First-principles data

CsHf5Zr4N10 in R-3m; r2SCAN; net magnetization: 0.00 μB per atom
MgLa2Si2 in Immm, orthorhombic; r2SCAN; density: 4.71 g/cc; energy above the lowest-energy combination of other phases: 90 meV per atom; cohesive energy Ec: 4.42 eV per atom; Fermi-level density of states: 0.44 per eV per atom